Computed values

| crystal | space group | case | functional | remark | result | measured |
|---|---|---|---|---|---|---|
| (010) Zn$_2$CdMgO$_4$ surface | Amm2, no. 38 | 8.0 Å film | PET-OMat-S (machine-learned potential) | - | γ$_{surf}$ 1.81 J/m2 | - |
| Si3H | - | Sb substituting for Si (site 2 of 3) in a sheet, 1 in 24 | GGA-PBEsol | - | ΔE$_{sub}$ 1.08 eV | - |
| Ge$_2$Sn$_3$SiN$_8$ | Pm, no. 6 | - | GGA-PBEsol | - | unit-cell parameter a 8.309 Å; unit-cell parameter b 3.208 Å; unit-cell parameter c 8.350 Å | - |
| Ni$_2$PrB$_2$C | I4/mmm, no. 139 | - | GGA-PBEsol | - | unit-cell parameter a 3.591 Å; unit-cell parameter c 10.07 Å; density 7.467 g/cc; average nearest-neighbor distance 1.860 Å; minimum atomic pair distance r$_{min}$ 1.496 Å | a = 3.707 Å (298 K) |
| TiGeSi | F222 | (110) surface, 6.4 Å film | GGA-PBEsol | - | average DOS within approximately ±0.2 eV of the Fermi level 0.477 states/eV per atom | - |
| MnP-type PdSi | Pnma, no. 62 | neutral Si on the Pd site, 32-atom cell | GGA-PBE | - | average DOS within approximately ±0.4 eV of the Fermi level 0.323 states/eV per atom | - |
| (010) AlCuNi surface | Imm2, no. 44 | 6.6 Å film | GGA-PBE | - | E$_{vac}$ − E$_F$ 4.35 eV | - |
| SnSi4C2Ge3 | Cm | neutral C vacancy (next to 2 Si), 30-atom cell, from the pure elements | PET-MAD-S 1.6 (machine-learned potential) | - | formation enthalpy 0.89 eV | - |
| CuCoTi$_2$ | P2$_1$/m, no. 11 | - | EAM (force field) | - | G$_{VRH}$ 33.07 GPa; aggregate Young's modulus Y (VRH) 90.72 GPa | - |
| GaAl$_5$N$_6$ | P31m, no. 157 | neutral missing N atom (site 3 of 3), 36-atom cell | GGA-PBEsol | - | net spin magnetization integrated over the cell 0.998 μB; largest atomic spin magnetic moment 0.175 μB | - |
| (0001) Mo$_2$Nb surface | P-3m1, no. 164 | 5.6 Å film | GGA-PBE | - | average nearest-neighbor distance 2.547 Å; film thickness (nucleus to nucleus) 4.073 Å; minimum atomic pair distance r$_{min}$ 2.480 Å | - |
| (10-10) Al$_2$Ru surface | P-3m1, no. 164 | 19.8 Å film | r²SCAN | - | average DOS within approximately ±0.2 eV of the Fermi level 0.539 states/eV per atom | - |
| ZnMg$_3$F$_8$ | Pmmm, no. 47 | Al substituting for Mg (site 3 of 3), 1 in 9 | HSE | - | theoretical max. energy gap near E$_F$ 6.968 eV; theoretical energy of the lowest unoccupied state relative to the highest occupied state 0.000 eV | - |
| BaSrSb4O12 | P2/m | - | GGA-PBE | - | unit-cell parameter a 5.374 Å; unit-cell parameter b 9.311 Å; unit-cell parameter c 5.676 Å | - |
| Cd$_3$Se$_2$Te | Cmc2$_1$, no. 36 | Cl substituting for Se, 1 in 12 | r²SCAN | - | unit-cell parameter a 13.41 Å; unit-cell parameter b 7.722 Å; unit-cell parameter c 7.244 Å; mean dopant–neighbour distance over the 4 closest atoms 2.834 Å; ΔV$_{atom}$/V$_{atom}$ 1.247 % | - |
| (110) InP surface | - | 16.6 Å film | r²SCAN+rVV10 | doubtful: it includes the strain energy of another functional's geometry | γ$_{surf}$ 0.85 J/m2 | surface energy = 0.86 J/m² (single crystal, (110) face, indentation bend fracture) |